Simulation summary

Within PET-OMat-S (machine-learned potential), Mn₂SiGe in P2₁, no. 4 is found to have a lowest optical phonon at the zone centre (negative if imaginary) of 136.9 cm⁻¹.

In2TiF6 in P-3m1 (+1.6% uniaxial strain along [1-100]) was studied in WC, where its energy relative to the unstrained cell equals 0.142 meV/atom and its uniaxial stress, positive in tension equals 0.219 GPa.

Within DFT-PBEsol, Mn₇Sn in Fm-3m, no. 225 (remark: doubtful) is found to have an energy of formation of 0.18 eV per atom.

Ag₂TeI₆ in R-3, no. 148 was studied in HSE06+D3, where its volume equals 36.7 Å³ per atom.

Within DFT-PBEsol, Sc₃Hf₂TaIr₆ in Cmmm, no. 65 is found to have a volume of 16.5 Å³ per atom.

Ti₅Ru₆Al in Immm, no. 71 was studied in DFT-r2SCAN, where its bulk modulus equals 230 GPa.

NpIr₂Si₂ in P4/nmm, no. 129 (+1.5% strain applied along the [001] axis) was studied in r2SCAN+SOC (remark: not the ground state), where its net moment equals 0.67 μB per atom.

Y₂FeMoCSi₂ in Cm, no. 8 was studied in r2SCAN+rVV10, where its energy of formation equals -0.61 eV per atom.

Within r2SCAN+D3(BJ), Ge₂H₄O₂SSe in Pc, no. 7 is found to have a theoretical band gap of 2.51 eV.

MgV2P2O10 in C2/m (-1% uniaxial strain along [010]) was studied in PBEsol+DMFT, where its largest lasting moment of a d shell in the paramagnet equals 1.033 μB and its largest instantaneous moment of a d shell equals 1.588 μB.

Cs₂TeCl₂Br₄ in I4/mmm, no. 139 was studied in PET-OMat-S+D3(BJ) (machine-learned potential) (remark: without LO-TO splitting), where its top optical phonon equals 246 cm⁻¹.

Within DFT-PBEsol, TaW2Cu in Fm-3m is found to have a volume of 15.3 Å³ per atom.